Calculated properties

Crystal, Space group, Theory, Remark, Result
HfPdPt, I4mm, r2SCAN, -, unscreened Drude plasma energy 4.56 eV; minimum unscreened ħω_p over polarizations 3.95 eV; first (lowest) plasmon energy 10.78 eV; solar absorptance α_s (opaque) 51 %; T_lum (film thickness 10 nm) 39 %; spectral width of the hyperbolic regime 0.00 eV
monoclinic CsYTiSe4, No. 11, r2SCAN+rVV10, -, hole effective mass along [010] 0.47 m₀; hole effective mass m_h* at 8° from [100] 3.6 m₀; m_h at 8° to the (001) plane normal 15 m₀
Hf3Ru3Ge2Si, P-62m, r2SCAN, -, wavelength of the dip in reflectivity 490 nm; reflectivity at the bottom of the spectral dip 46 %
monoclinic Cs3La2PuTe6, No. 12, r2SCAN+rVV10, -, average Bader volume per Cs atom 41.1 Å3; average Bader volume per La atom 24.0 Å3; average Bader volume per Pu atom 24.0 Å3; average Bader volume per Te atom 51.7 Å3
monoclinic ZnIn2TeS3, No. 10, r2SCAN+rVV10, -, hole effective mass along [010] 0.18 m₀; hole effective mass along the a axis 1.4 m₀
tetragonal ScRuSn2, No. 139, r2SCAN, -, minimum ruthenium–tin bond distance d_min 2.69 Å; minimum scandium–ruthenium bond distance d_min 2.84 Å; shortest Sn–Sn bond length 3.12 Å
tetragonal CaPd8Pt4, No. 139, r2SCAN, -, N(E_F) 1.11 per eV per atom
tetragonal SrRhPtGa2, No. 129, r2SCAN, -, occupation n_4p per Ga atom 2.2; occupied Ga 4p band centre relative to E_F -3.09 eV
LaMgSn, P63/mmc, r2SCAN, -, N(E_F) 0.60 per eV per atom
trigonal Ti4Sn2CN, No. 164, r2SCAN, -, real permittivity ε′ at 633 nm 4.1; ε″(633 nm) 19
tetragonal HfTiRh, No. 123, r2SCAN, -, real permittivity ε′ at 633 nm 3.3; ε″(633 nm) 29
monoclinic TlAg2ICl2, No. 11, r2SCAN+rVV10 shifted to the HSE06 gap, -, direct absorption onset at α = 1 μm⁻¹ 3.44 eV; calculated optical absorption onset relative to E_g 0.17 eV; direct absorption onset at α = 10 μm⁻¹ 3.78 eV; α_direct at λ = 589 nm 0.00 per μm; ideal solar cell efficiency for a 0.5 μm thick absorber with direct absorption only 1.7 %
hexagonal Ti6FeSi2, No. 189, r2SCAN, "metallic, and in good metals electrons carry most of the heat", "B/G 1.69; longitudinal wave velocity 7.33 km s⁻¹; shear-wave speed c_s 4.22 km s⁻¹; mean acoustic wave velocity 4.69 km s⁻¹; characteristic Debye temperature Θ 564 K; κ_L,min 1.4 W/mK"
Na3Sc2SbSe6, C2/m, r2SCAN, -, minimum scandium–selenium bond distance d_min 2.74 Å; minimum antimony–selenium bond distance d_min 2.85 Å; minimum sodium–selenium bond distance d_min 2.94 Å
orthorhombic Cu2AuSi, No. 62, r2SCAN, -, plasma frequency 4.78 eV; RMS Fermi velocity 5.99 ×10⁵ m/s; ρ_0 × λ 14.0 ×10⁻¹⁶ Ω m²; plasma frequency along the direction where it is lowest 4.16 eV; max. plasma freq. 5.41 eV; ρ_0λ along the best axis 12.1 ×10⁻¹⁶ Ω m²
cubic InMo4Se8, No. 216, r2SCAN, -, minimum molybdenum–selenium bond distance d_min 2.47 Å; minimum indium–selenium bond distance d_min 2.54 Å